orthorhombic copper cadmium germanium sulfide, +0.5% biaxial strain in the (010) plane by N12 -> calculated lowest direct band-gap energy E$_{dir}$ 0.759 eV [observed: unstrained Cu2CdGeS4 (wurtz-stannite, Pmn21): band gap 2.0 eV (300 K, average or recommended value)]
Co$_{15}$AgSn$_4$ in P4/mmm, No. 123 by DFT-r2SCAN -> electronic density of states near the Fermi level (within about 0.4 eV) 0.776 states/eV per atom, spin polarization ratio near the Fermi energy -58.69 %, largest single-site spin moment (m$_{max}$) 2.027 Bohr magnetons